Calculations on HfAl [Cmcm] (0.2 at.% Al-rich) with PBEsol + dilute-defect thermodynamics (remark: the same calculation in r2SCAN missed its lab check on diffusion in compounds) yield an Ea^eff (V_Al, a axis, 300 °C), formation + migration of 4.40 eV, an Ea^eff (V_Hf, a axis, 300 °C), formation + migration of 4.02 eV, an Arrhenius activation energy of Da for the Hf antisite-vacancy pair at 300 °C, including defect formation and migration of 6.19 eV, an effective activation energy for Al interstitial-mediated diffusion along the a axis at 300 °C (formation + migration) of 2.70 eV and an effective activation energy for Hf interstitial-mediated diffusion along the a axis at 300 °C (formation + migration) of 5.89 eV. Calculations on Zr4Al3 [P6/mmm] (0.2 at.% Zr-rich) with RPBE + dilute-defect thermodynamics (remark: the same calculation in r2SCAN missed its lab check on diffusion in compounds) yield a Q_eff(V_Al, ⟂ c, 300 °C) = E_f + Em of 2.12 eV, a Q_eff ⊥ c (300 °C, Zr antisite-vacancy pair, formation + migration) of 2.20 eV and an in-plane (⟂ c) effective diffusion activation energy at 300 °C, divacancy mechanism, including formation and migration terms of 5.07 eV. With PBEsol + dilute-defect thermodynamics, we obtain for Al3Li [Pm-3m] (0.2 at.% excess Al) (remark: the same calculation in r2SCAN missed its lab check on diffusion in compounds) a sum of effective vacancy formation energy and migration energy for diffusion via Al vacancies at 300 °C of 1.63 eV, an apparent diffusion activation energy at 300 °C, Al antisite–vacancy complex mechanism, formation plus migration of 1.94 eV, an apparent diffusion activation energy at 300 °C, Li antisite–vacancy complex mechanism, formation plus migration of 1.92 eV, a Q_eff for diffusion via divacancies at 300 °C, E_f + Em of 2.06 eV, a Q_eff (300 °C, Al interstitial, formation + migration) of 2.55 eV and a Q_eff (300 °C, Li interstitial, formation + migration) of 2.24 eV. With r2SCAN + dilute-defect thermodynamics, we obtain for Al3Ti [I4/mmm] (0.2 at.% excess Al, D022 structure) (remark: this method missed its lab check on diffusion in compounds) a Q_eff(V_Al, ⟂ c, 300 °C) = E_f + Em of 3.64 eV, a Q_eff(V_Ti, ⟂ c, 300 °C) = E_f + Em of 3.36 eV, a Q_eff ⊥ c (300 °C, Al antisite-vacancy pair, formation + migration) of 3.70 eV, an in-plane (⟂ c) effective diffusion activation energy at 300 °C, divacancy mechanism, including formation and migration terms of 4.21 eV, an effective activation energy of diffusion perpendicular to the c axis at 300 °C, Al interstitial mechanism, formation and migration included of 3.07 eV and an effective activation energy of diffusion perpendicular to the c axis at 300 °C, Ti interstitial mechanism, formation and migration included of 6.50 eV. With RPBE + dilute-defect thermodynamics, we obtain for ZrAl [Cmcm] (0.2 at.% Al-rich) (remark: the same calculation in r2SCAN missed its lab check on diffusion in compounds) an Ea^eff (V_Al, a axis, 300 °C), formation + migration of 4.52 eV, an Ea^eff (V_Zr, a axis, 300 °C), formation + migration of 3.58 eV, an Arrhenius activation energy of Da for the Al antisite-vacancy pair at 300 °C, including defect formation and migration of 3.41 eV, an Arrhenius activation energy of Da for the Zr antisite-vacancy pair at 300 °C, including defect formation and migration of 6.30 eV, an effective activation energy for Al interstitial-mediated diffusion along the a axis at 300 °C (formation + migration) of 2.34 eV and an effective activation energy for Zr interstitial-mediated diffusion along the a axis at 300 °C (formation + migration) of 5.11 eV. Calculations on Os2Al3 [I4/mmm] (0.2 at.% excess Al) with RPBE + dilute-defect thermodynamics (remark: the same calculation in r2SCAN missed its lab check on diffusion in compounds; uses lower magnetic states in which it wasn't relaxed) yield a Q_eff(V_Al, ⟂ c, 300 °C) = E_f + Em of 3.56 eV, a Q_eff ⊥ c (300 °C, Al antisite-vacancy pair, formation + migration) of 2.61 eV, a Q_eff ⊥ c (300 °C, Os antisite-vacancy pair, formation + migration) of 6.04 eV and an effective activation energy of diffusion perpendicular to the c axis at 300 °C, Al interstitial mechanism, formation and migration included of 4.30 eV. Calculations on copper dialuminide (CuAl2) [I4/mcm] (0.2 at.% Cu-rich) with RPBE + dilute-defect thermodynamics (remark: the same calculation in r2SCAN missed its lab check on diffusion in compounds) yield an effective activation energy of Al vacancy diffusion along the c axis at 300 °C (formation + migration) of 1.49 eV, an effective activation energy of Cu vacancy diffusion along the c axis at 300 °C (formation + migration) of 1.85 eV, an Ea = E_f + Em for diffusion along [001] mediated by Al antisite-vacancy pairs at 300 °C, effective value of 3.01 eV, an effective diffusion activation energy parallel to c at 300 °C, divacancy mechanism, including formation and migration terms of 2.52 eV, an effective diffusion activation energy, interstitial Al, c direction, 300 °C, including formation and migration contributions of 2.40 eV and an effective diffusion activation energy, interstitial Cu, c direction, 300 °C, including formation and migration contributions of 1.21 eV. With r2SCAN + dilute-defect thermodynamics, we obtain for vanadium trialuminide (Al3V) [I4/mmm] (0.2 at% V above stoichiometry, D0_22 (tI8) polymorph) (remark: this method missed its lab check on diffusion in compounds) an effective activation energy of Al vacancy diffusion along the c axis at 300 °C (formation + migration) of 2.88 eV. With RPBE + dilute-defect thermodynamics, we obtain for Al2Sc [Fd-3m] (0.2 at.% Al-rich) (remark: the same calculation in r2SCAN missed its lab check on diffusion in compounds) a sum of effective vacancy formation energy and migration energy for diffusion via Al vacancies at 300 °C of 2.34 eV, a sum of effective vacancy formation energy and migration energy for diffusion via Sc vacancies at 300 °C of 1.74 eV, an apparent diffusion activation energy at 300 °C, Al antisite–vacancy complex mechanism, formation plus migration of 2.01 eV, an apparent diffusion activation energy at 300 °C, Sc antisite–vacancy complex mechanism, formation plus migration of 5.13 eV and a Q_eff for diffusion via divacancies at 300 °C, E_f + Em of 3.33 eV.